Q: What does RPBE//r²SCAN+rVV10 give for the reaction O-H* + Hf(MeCp)2Me2 → O-Hf(MeCp)2Me* + CH4 (Hf(MeCp)2Me2 = dimethylbis(methylcyclopentadienyl)hafnium) on TiN(111), with a full layer of O in the places of the next N, and H on one O in three (1.62 nm² cell) (remark: r2SCAN+rVV10 missed its lab check on barriers; a higher saddle may lie on the way)?
A: The activation barrier (from the adsorbed state) is 0.87 eV and the transition-state energy (relative to the separated reactants) is 1.09 eV.

Task: estimate the HSE06-D3(BJ)//r²SCAN+rVV10 result for the reaction OH* + BuSH → SBu* + H2O (BuSH = butanethiol) on a-HfO2 with a surface OH coverage of 6.7 per nm² (1.19 nm² supercell) (remark: r2SCAN+rVV10 missed its lab check on barriers; one patch of a glass that a learned potential made).
Answer: activation barrier (from the adsorbed state) 0.64 eV and transition-state energy (relative to the separated reactants) -0.62 eV